AgCu (P4/mmm), -2.25% uniaxial strain along [110], other dimensions held
functional: r2SCAN+D3(BJ)
density of states within about 0.2 eV of the Fermi energy: 0.272 states/eV per atom
mean Fermi velocity ⟨vF⟩: 10.54 10⁵ m/s

Ga₂ZnSSe₃ (P1)
functional: PBEsol
formation energy per atom: -0.7 eV atom⁻¹

Zn₆S₅Se (R3m)
functional: Stillinger-Weber (force field)
atomic volume: 20 Å³/atom

NbFeF₆ (Fm3̄m), 4.5 GPa
functional: r2SCAN
lattice parameter a: 7.883 Å
crystallographic density Dx: 3.563 g/cc
average nearest-neighbor distance: 1.971 Å
minimum first-shell coordination distance d_min of Fe: 1.970 Å
maximum distance from Fe to its first-shell neighbors: 1.970 Å
volume change: -4.114 %

Zn₅MgO₆ (C222), -0.8% biaxial strain parallel to (010)
functional: PET-OMAD-S (machine-learned potential)
total energy per atom referenced to zero strain: 0.507 meV/atom
average in-plane normal stress (+ tensile, − compressive): -0.853 GPa

AgCu₃Ni₆Ca₂ (Imm2)
functional: SOGGA
density of states within about 0.4 eV of the Fermi energy: 0.996 states/eV per atom

Pd₅Pt (C2/m)
functional: LAK
density of states within about 0.2 eV of the Fermi energy: 1.953 states/eV per atom

Sc₄Ba₃O₉ (R3̄)
functional: PBEsol
atomic volume: 14 Å³/atom

YGa3 (Pm-3m), -3% biaxial strain in the (001) plane, other dimensions held
functional: PBEsol
remark: without LO-TO splitting
maximum zone-center phonon frequency (no LO-TO splitting): 239 cm⁻¹

TaZrBa₂O₆ (Fm3̄m)
functional: PBEsol
formation energy per atom: -3.2 eV atom⁻¹

IrB2 (Pmmn), at 5 GPa
functional: PET-OMat-S (machine-learned potential)
atomic volume: 9 Å³/atom

AgKO₂ (C2/m)
functional: PBEsol
remark: without LO-TO splitting
maximum zone-center phonon frequency (no LO-TO splitting): 581 cm⁻¹

Zn₇Hf₆ (R3̄m)
functional: PBEsol
B0: 121 GPa

Ta₈N (P4₂/mnm)
functional: optB88-vdW
remark: doubtful: it includes the strain energy of another functional's geometry
formation energy per atom: -0.4 eV atom⁻¹

ordered Ta₀.₅Nb₀.₅As (P3m1)
functional: PET-MAD-S 1.6 (machine-learned potential)
remark: without LO-TO splitting
maximum zone-center phonon frequency (no LO-TO splitting): 313 cm⁻¹

Ru3PtAl4 (R-3m), +1.5% biaxial strain in the (0001) plane
functional: r2SCAN
lattice parameter a: 4.291 Å
unit-cell parameter c: 20.54 Å
crystallographic density Dx: 9.220 g/cc
average nearest-neighbor distance: 2.549 Å
minimum first-shell coordination distance d_min of Ru: 2.507 Å
maximum distance from Ru to its first-shell neighbors: 3.043 Å

HgSn₂PbTe₄ (Cmmm)
functional: PET-MAD-S 1.6 (machine-learned potential)
B0: 41 GPa

ordered Mg₀.₅Zn₀.₅O (Cm), -1.6% biaxial strain parallel to (001)
functional: PBEsol
total energy per atom referenced to zero strain: 3.579 meV/atom
average in-plane normal stress (+ tensile, − compressive): -2.909 GPa

L12 Mn₃Ge (Pm3̄m)
functional: WC
total magnetic moment per atom: 1.8 μB/atom
observed: Mn3Ge (D0_22, I4/mmm): saturation moment per atom = 0.23 μB (298 K, composition Mn3.4Ge)

monoclinic tetrathiafulvalene (C₆H₄S₄), 1.5 GPa
functional: r2SCAN+D3(BJ)
harmonic average of the effective mass of holes over crystal directions: 1.733 mₑ

Ga₂Mn₃Si (Cmmm)
functional: LDA
computed band gap: 0.0 eV

Rh₂NpGe₂ (I4/mmm), (110)-plane biaxial strain: +1.5%, cell clamped out of plane
functional: AM05
total magnetic moment per atom: 0.8 μB/atom

ZnCaSeTe (R3m)
functional: HSE06
electron band mass: 0.16 mₑ

Ga2F3 (C2/m), at 16 GPa
functional: MS-PBEl
harmonic average of the effective mass of holes over crystal directions: 1.129 mₑ

ordered TiSi₀.₅Ge₀.₅ (Pmmm)
functional: PBEsol
formation energy per atom: -0.6 eV atom⁻¹

BeSiN₂ (beryllium silicon nitride) (Pca2₁)
functional: PET-OMAD-S (machine-learned potential)
formation energy per atom: -1.3 eV atom⁻¹

BiIn₂Cu (R3m), +2.4% biaxial strain parallel to (0001)
functional: PBEsol
computed band gap: 0.0 eV

C₈H₁₈N₄O₆ (P2₁/c), 2 GPa
functional: DD-PBE0
computed band gap: 7.0 eV

Co2PdSi2 (P4/mbm)
functional: PBEsol+DMFT
largest screened d-shell local moment in the paramagnetic phase: 0.102 μB
max. d-shell μ_inst: 1.327 μB
quasiparticle mass enhancement: 1.283

ordered In₀.₅Sc₀.₅N (P3̄m1)
functional: r2SCAN+rVV10
electron band mass: 0.19 mₑ

FeTlNa₅O₄ (Cc)
functional: r2SCAN
total magnetic moment per atom: 0.0 μB/atom

Ag₃AuBa₂Ge₄ (P4̄m2)
functional: MS0
density of states within about 0.2 eV of the Fermi energy: 0.469 states/eV per atom